Simulation summary

| Compound | Functional | Remark | Result |
|---|---|---|---|
| Cmc21 Ca3Ti2O7(100) on R-3m SmSI(0001) | r2SCAN+rVV10 with HSE06 band edges | 4f levels left out | valence band step from the substrate to the film 1.16 eV; conduction band step from the substrate to the film 2.02 eV |
| P63mc MgTe(11-20)/F-43m SiC(110) interface | r2SCAN+rVV10 with HSE06 band edges | - | valence band step from the substrate to the film 0.327 eV; conduction band step from the substrate to the film 1.22 eV |
| Au(111) bonded to Ta2C(01−11) | r2SCAN+rVV10 | - | interfacial cleavage energy 2.92 J/m²; work of adhesion (capped at twice the metal surface energy) 2.45 J/m²; wetting angle θ 0 °; film–substrate separation 2.20 Å |
| Pm-3m HoHg(110)/F-43m YNiBi(110) interface | r2SCAN+rVV10 | this method failed a lab check: work of separation | work of separation (WoS) 1.99 J/m² |